DFT results

HSE predicts that HfTiSi (P4/nmm, No. 129) (remark: doubtful: it includes the strain energy of another functional's geometry) has an E$_{form}$ of -0.79 eV per atom.